According to r2SCAN+rVV10, PhSH adsorbed on α-cristobalite SiO2(101) with 4.9 single silanols per nm² (molecularly adsorbed at 0.61 per nm²) has a shortest hydrogen bond (O-H···S, from the surface's H to the acceptor) of 2.53 Å.